Q: What does SevenNet-l3i5 (machine-learned potential) give for tetragonal LiRbK2OI2 (I4mm) (remark: without LO-TO splitting)?
A: The top optical phonon is 699 cm⁻¹.

Task: estimate the DFT (PBEsol) result for tetragonal La2Zr2O5Te2 (I4/mmm) (at 6 gigapascals).
Answer: lowest optical phonon at the zone centre (negative if imaginary) 49.69 cm⁻¹

Q: What does r2SCAN+D3(BJ) give for trigonal HfZrSe3Te (P3m1)?
A: The lowest optical phonon at the zone centre (negative if imaginary) is 21.69 cm⁻¹.

Q: What does DFT-LDA give for rhombohedral Ga4Te2SeS (R3m)?
A: The computed band gap is 0.35 eV.

Q: What does PET-OMat-S (machine-learned potential) give for tetragonal HfPd6Zn (P4/mmm)?
A: The volume is 15.6 Å³ per atom.

Task: estimate the PET-OMAD-S+D3(BJ) (machine-learned potential) result for monoclinic BiSb3S4Te2 (Cm).
Answer: energy of formation -0.33 eV per atom

Q: What does DFT (PBEsol) give for cubic AuGeSb (P2_13) (remark: without LO-TO splitting)?
A: The top optical phonon is 192 cm⁻¹.

Task: estimate the HSE06 hybrid DFT result for tetragonal MnFe2Pd3 (P4/mmm) (same cell size and shape as MnFe2Co3) (remark: doubtful: the result may have an error that comes from the set-up or the analysis).
Answer: lowest optical phonon at the zone centre (negative if imaginary) -171.6 cm⁻¹

Q: What does rVV10 give for Sn2P2Te5 (P-3m1)?
A: The volume is 29.8 Å³ per atom.

Q: What does r2SCAN meta-GGA give for Zr3In3Al2 (P-62m)?
A: The volume is 21.0 Å³ per atom.

Q: What does DFT (PBEsol) give for tetragonal Ti2Ni (I4/mmm)?
A: The density of states within about 0.2 eV of the Fermi level is 0.754 states/eV per atom, the mean Fermi velocity is 3.437 10⁵ m/s, the Drude plasma energy (mean over directions) is 4.447 eV, the Drude plasma energy (in the basal plane) is 4.648 eV, the Drude plasma energy (along c) is 4.016 eV and the resistivity times mean free path, ρλ (mean over directions) is 10.11 10⁻¹⁶ Ω m².

Q: What does GFN1-xTB (tight binding) give for VPd7 (I4/mmm) (+1% uniaxial strain along [110])?
A: The volume is 14.9 Å³ per atom.

Q: What does PET-OMAD-S (machine-learned potential) give for Heusler TiPd2In?
A: The bulk modulus is 151 GPa.

Q: What does r2SCAN meta-GGA give for rhombohedral Al5As2Sb3 (R3m)?
A: The density is 4.033 g/cm³, the mean distance to the nearest neighbour is 2.546 Å, the lattice constant a is 4.227 Å and the mean distance from the Al site to its 4 nearest neighbours is 2.592 Å.

Q: What does r2SCAN+rVV10 give for MoWF10 (P-1)?
A: The density is 4.957 g/cm³, the mean distance to the nearest neighbour is 1.866 Å, the lattice constant a is 4.872 Å, the lattice constant b is 5.248 Å, the lattice constant c is 7.407 Å and the mean distance from Mo to its 6 nearest neighbours is 1.932 Å.

Task: estimate the r2SCAN+D4+SOC result for cinnabar (HgS) (under biaxial strain of -0.8% in the (11-20) plane).
Answer: energy relative to the unstrained cell 0.466 meV/atom and mean in-plane stress, positive in tension -0.389 GPa

Q: What does SCAN+rVV10 give for monoclinic PdTa2S4Se2 (C2/m)?
A: The density of states within about 0.4 eV of the Fermi level is 0.141 states/eV per atom.

Q: What does DFT (PBEsol) give for tetragonal TaTi2InB (P4/mmm)?
A: The resistivity times mean free path, ρλ (in the basal plane) is 16.77 10⁻¹⁶ Ω m², the resistivity times mean free path, ρλ (along c) is 14.55 10⁻¹⁶ Ω m², the Poisson's ratio (Hill average) is 0.259, the longitudinal speed of sound in a polycrystal is 5.693 km/s, the transverse speed of sound in a polycrystal is 3.249 km/s and the elastic Debye temperature is 426.9 K.

Q: What does rev-vdW-DF2 give for trigonal P2Se3 (P-3m1) (same cell size and shape as As2Se3)?
A: The density of states within about 0.2 eV of the Fermi level is 0.114 states/eV per atom.

Task: estimate the DFT (PBEsol) result for tetragonal Sc3PdGa2 (P4/mmm).
Answer: volume 17.9 Å³ per atom

Task: estimate the SevenNet-0 (machine-learned potential) result for trigonal LaCu2InO4 (P-3m1) (under biaxial strain of +1.5% in the (0001) plane) (remark: without LO-TO splitting).
Answer: top optical phonon 737 cm⁻¹

Task: estimate the r2SCAN meta-GGA result for hexagonal LaRhAs (P6_3/mmc) (remark: without LO-TO splitting).
Answer: top optical phonon 227 cm⁻¹

Task: estimate the MACE-MPA-0 (machine-learned potential) result for rhombohedral Hf2InC (R3m).
Answer: volume 17.7 Å³ per atom

Task: estimate the DFT (PBEsol) result for SrRh2SiAs (I4mm) (remark: without LO-TO splitting).
Answer: top optical phonon 340 cm⁻¹

Task: estimate the DFT (PBEsol) result for orthorhombic CsRbLi2Cl4 (Amm2).
Answer: computed band gap 5.17 eV

Task: estimate the PBEsol+D3(BJ) result for trigonal Ga3N2As (P3m1) (under biaxial strain of +2% in the (10-10) plane).
Answer: density of states within about 0.4 eV of the Fermi level 0.122 states/eV per atom

Task: estimate the PET-OMAD-S (machine-learned potential) result for tetragonal NaLiS (P4/nmm).
Answer: shear modulus (Hill average) 25.49 GPa, Young's modulus (Hill average) 61.75 GPa, elastic constant C11 76.86 GPa, elastic constant C12 4.69 GPa, elastic constant C13 22.48 GPa and elastic constant C33 68.35 GPa

Q: What does HSE06 hybrid DFT give for Mg2Cd3S4Se (Imm2) (+1.5% biaxial strain in the (001) plane)?
A: The computed band gap is 2.67 eV.

Q: What does DFT (PBEsol) give for tetragonal WSiO4 (I4_1md)?
A: The computed band gap is 0.26 eV.

Q: What does MACE-MPA-0 (machine-learned potential) give for MgCdCu2 (Fm-3m)?
A: The energy of formation is -0.04 eV per atom.

Task: estimate the HISS result for monoclinic Sc3HfZr2Ni6 (C2/m).
Answer: computed band gap 0.00 eV

Q: What does HISS give for HfZrNiS4 (Cm)?
A: The computed smallest direct gap is 1.184 eV.